DFT results

P-3m1 PtSe2(0001) on Im-3m V(111); r2SCAN+rVV10; separation work: 2.52 J/m^2; d_min (film–substrate): 2.38 angstrom; CPD: 1.04 eV
film of CeO2(110) (Fm-3m) on GaP(110) (F-43m); r2SCAN+rVV10; separation work: 1.47 J/m^2; d_min (film–substrate): 1.91 angstrom; interfacial dipole: -2.20 eV
film of HoRh(110) (Pm-3m) on AgCd2GaS4(100) (Pmn21), coincidence cell 2; r2SCAN+rVV10 (remark: this method failed a lab check: work of separation); separation work: 1.97 J/m^2
Fm-3m RbBr(100) on Fd-3m Si(100); r2SCAN+rVV10; separation work: 0.259 J/m^2; d_min (film–substrate): 2.41 angstrom; interfacial dipole: -1.40 eV
film of Pt(110) (Fm-3m) on Bi(01-12) (R-3m), coincidence cell 3; r2SCAN+rVV10; separation work: 2.56 J/m^2; d_min (film–substrate): 2.64 angstrom; CPD: 1.45 eV
film of MoSe2(0001) (P63/mmc) on Ag2GeS3(010) (Cmc21); r2SCAN+rVV10; separation work: 0.309 J/m^2; d_min (film–substrate): 3.26 angstrom; interfacial dipole: -0.117 eV
film of Zr2Se(010) (Pnnm) on Zr2N2S(10-10) (P63/mmc); r2SCAN+rVV10 (remark: this method failed a lab check: work of separation); separation work: 2.34 J/m^2
Pnma LaAsTe(101) on P4/nmm NaMgAs(001); r2SCAN+rVV10; separation work: 0.584 J/m^2; d_min (film–substrate): 2.85 angstrom; interfacial dipole: 0.906 eV
R-3c Al2O3(01-12) on I4/mmm Ba2ZnN2(110); r2SCAN+rVV10; separation work: 1.20 J/m^2; d_min (film–substrate): 1.91 angstrom; interfacial dipole: 1.93 eV
film of Nb(100) (Im-3m) on CaGeN2(110) (I-42d); r2SCAN+rVV10 (remark: this method failed a lab check: work of separation); separation work: 2.81 J/m^2
BeAl2O4(100)/Al3Sc(111) interface; r2SCAN+rVV10 (remark: this method failed a lab check: a work of adhesion's change between two substrates); ideal work of separation (W_sep): 1.66 J/m^2; W_adh (upper limit 2 × metal surface energy): 1.66 J/m^2; equilibrium contact angle: 84.1 °
Pm-3m SrHg(110) on Fm-3m TaN(100), fit 2; r2SCAN+rVV10; separation work: 1.37 J/m^2; d_min (film–substrate): 2.61 angstrom; CPD: -0.108 eV